Task: estimate the r²SCAN result for PtCu2Au (space group #47).
Answer: V/N 14.0 Å³ per atom

Task: estimate the r²SCAN result for Tl2MgF8 (space group #12).
Answer: V/N 13.1 Å³ per atom